GaReSi [I4mm, No. 107] was studied in r2SCAN, where its calculated least direct gap equals 0.79 eV. the RhSr (010) surface [Cmcm, No. 63] was studied in r2SCAN, where its surface energy equals 0.49 J/m². BaRu2P2 [I4/mmm] was studied in r2SCAN, where its formation energy equals -1.08 eV per atom. Within r2SCAN, the RuNi (011) surface [Pmmn, No. 59] is found to have a surface energy of 2.76 J/m². Within r2SCAN, WSc₃N₅ [R3̄, No. 148] is found to have a magnetic moment of 0.00 μB per atom. WTaNaS₄ [Pmmn, No. 59] was studied in HSE06, where its calculated band gap equals 1.64 eV. InGeAsO₆ [P312, No. 149] was studied in r²SCAN+rVV10, where its shear modulus equals 102 GPa and its Young's modulus equals 261 GPa. Within HSEsol, Hg₂₃Mg₇CuBS₃₂ [Cm, No. 8] is found to have a density of 6.47 g/cm³ and an energy above competing phases of 38 meV/atom.